DFT results

SrCrN3 in Cmcm by r2SCAN → volume 13.9 Å³ per atom